Computed values

At the DFT (r2SCAN) level, a N–H defect pair (N_O–H_i) in ferroelectric orthorhombic hafnium dioxide (charge +2, at a 3-fold site of O, C1 symmetry, local vibrational mode: the highest of 4, mainly a stretch of N-H) shows a 1D anharmonic fundamental frequency along this mode of 3275 cm^-1, an anharmonic v = 0 → 2 transition wavenumber of 6393 cm^-1, an anharmonic fundamental frequency with H replaced by D of 2421 cm^-1, an anharmonic H/D frequency ratio of 1.353 and a relative anharmonic correction to the harmonic frequency of -4.4 %.
At the DFT (r2SCAN) level, an O–H defect pair (O_As–H_i) in zinc blende gallium(III) arsenide (space group F-43m) (charge 0, C3v symmetry, local vibrational mode: the highest of 4, mainly a stretch of Ga-H) (remark: the cell may be too small) shows a 1D anharmonic fundamental frequency along this mode of 2026 cm^-1, an anharmonic v = 0 → 2 transition wavenumber of 3985 cm^-1, an anharmonic fundamental frequency with H replaced by D of 1455 cm^-1, an anharmonic H/D frequency ratio of 1.393 and a relative anharmonic correction to the harmonic frequency of -3.0 %.
At the DFT (r2SCAN) level, a vacancy of Y next to interstitial H in cubic Y2O3 (space group Ia-3) (charge -2, C1 symmetry, local vibrational mode: the highest of 3 found about its light atoms, mainly a stretch of O-H) (remark: the neighbours' giving way would lower it by roughly 1%) shows a 1D anharmonic fundamental frequency along this mode of 3391 cm^-1, an anharmonic v = 0 → 2 transition wavenumber of 6583 cm^-1, an anharmonic fundamental frequency with H replaced by D of 2507 cm^-1, an anharmonic H/D frequency ratio of 1.352 and a relative anharmonic correction to the harmonic frequency of -5.3 %.
At the DFT (r2SCAN) level, a vacancy–H defect pair (V_B–H_i) in cubic BN (boron nitride) (space group F-43m) (charge -2, C3v symmetry, local vibrational mode: the only one, mainly a stretch of N-H) (remark: the neighbours' giving way would lower it by roughly 1%) shows a 1D anharmonic fundamental frequency along this mode of 2584 cm^-1, an anharmonic v = 0 → 2 transition wavenumber of 4837 cm^-1, an anharmonic fundamental frequency with H replaced by D of 1953 cm^-1, an anharmonic H/D frequency ratio of 1.323 and a relative anharmonic correction to the harmonic frequency of -10.0 %.